First-principles data

Q: What does r2SCAN+SOC give for intermetallic SrPtZn(100) in No. 129 (4.3 Å film)?
A: The surface energy σ is 0.8 J m⁻².

Task: estimate the r2SCAN+rVV10 result for the (100) facet of MgPbS₂ (magnesium lead sulfide) in No. 12 (22.5 Å film).
Answer: CBM depth below vacuum 3.0 eV

Task: estimate the DFT-r2SCAN result for CuRaB₂O₅ in No. 5.
Answer: ΔHf -2.4 eV atom⁻¹

Q: What does EAM (force field) give for Co2PtPd in P4/nmm?
A: The single-crystal elastic constant C44 is 93.56 GPa, the Poisson's ratio νH in the Hill approximation is 0.363, the polycrystalline P-wave velocity is 4.586 km s⁻¹, the polycrystalline transverse sound velocity is 2.126 km s⁻¹ and the Debye temperature derived from elastic moduli is 303.9 K.

Task: estimate the r2SCAN+rVV10 result for a Cu-on-Ga substitution in GaCo₂Ir₂Mn₂Si in No. 115 (1 in 4).
Answer: DOS near EF (about ±0.4 eV) 0.458 states/eV per atom, spin polarization near EF 33.42 %, net spin magnetisation per cell 35.63 Bohr magnetons and largest local magnetic moment (spin contribution) 3.493 Bohr magnetons

Task: estimate the DFT-PBEsol result for V2Pd2C in R-3m (remark: without LO-TO splitting).
Answer: highest optical phonon frequency at Γ 751 cm-1

Task: estimate the MS1 result for an O-on-N substitution in NiCaCN in No. 129 (1 in 8).
Answer: DOS near EF (about ±0.4 eV) 0.283 states/eV per atom

Q: What does DFT (LDA) give for Sb₄As₂Te₃Se in No. 8?
A: The computed band gap is 0.0 eV.